First-principles data

Within transition-state theory on optB88-vdW//r2SCAN+rVV10, the reaction OH* + HCOOH → O2CH* + H2O on a-SiO$_2$ (4.1 OH/nm²) (1.45 nm² supercell, gas pressure 10 Pa) (remark: r2SCAN+rVV10 missed its lab check on sticking probabilities; a higher saddle may lie on the way; an unconfirmed saddle; one patch of a glass that a learned potential made; other bonds change too; the slab has a lower form; with estimated vibrations) is found to have a Arrhenius activation energy of the reaction from the adsorbed state (250 °C) of 0.93 eV, a log10 of the rate constant of the reaction from the adsorbed state in s⁻¹ (250 °C) of 2.9, a log10 of the reverse rate constant in s⁻¹ (250 °C) of 6.5 and a log10 of the reaction probability per collision (250 °C) of -6.4.